Simulation summary

Task: estimate the ωB97X-D3(BJ) result for gaseous GeCl(OH)3⁻ (doublet, anion of: chlorotrihydroxygermane).
Answer: largest O–Ge–O bond angle 111 °